Task: estimate the DFT (r2SCAN) result for Heusler LuAu2In.
Answer: density of states within about 0.2 eV of the Fermi energy 0.394 states/eV per atom and Fermi-surface average of v_F 9.454 10⁵ m/s